Q: What does r²SCAN+SOC give for Y6NiBr10 [P-1]?
A: The valence-band spin splitting is 0.00 meV, the valence-band spin-splitting strength α_v is 0.00 eV Å, the magnitude of the conduction-band spin splitting is 0.00 meV and the conduction-band spin-splitting coefficient α is 0.00 eV Å.

Q: What does r²SCAN give for orthorhombic In3 Y2 Zn2 [#63]?
A: The interband ε_2 averaged over 800–2500 nm is 33.

Task: estimate the r²SCAN result for tetragonal Cu1 Mn1 Zn4 [#123].
Answer: Mn 3d projected DOS at the Fermi level (states/eV per Mn atom) 0.66, Cu 3d projected DOS at the Fermi level (states/eV per Cu atom) 0.056 and Zn 3d projected DOS at the Fermi level (states/eV per Zn atom) 0.007

Task: estimate the r²SCAN result for cubic Cu1 Mn1 Pt1 Zn1 [#216].
Answer: Mn 3d projected DOS at the Fermi level (states/eV per Mn atom) 0.32, Pt 5d projected DOS at the Fermi level (states/eV per Pt atom) 0.19, Cu 3d projected DOS at the Fermi level (states/eV per Cu atom) 0.083 and Zn 3d projected DOS at the Fermi level (states/eV per Zn atom) 0.006